{"compound": "Sr6CuAg5Zn6", "space_group": "P-62m", "method": "PET-OMat-S (machine-learned potential)", "volume [Å3/atom]": 25.0}
{"compound": "ordered Sr2InAu3Sn3.5Ge0.5", "space_group": "I-42m, no. 121", "method": "PET-OMAD-S (machine-learned potential)", "volume [Å3/atom]": 24.8}